First-principles data

The removal of one surface atom as SiH2(g) on Si(100) slab with H surface coverage of 8.5 atoms per square nanometre, built from the bare p(2×2) surface with buckled dimers (1.18 nm² cell) was studied in HSE06//r²SCAN+rVV10 (remark: not checked against measurements; a rebuilt layer, which a real surface needn't reach; an upper bound), where its lowest removal energy found among the sites, with any ligands supplied by the surface equals 4.62 eV.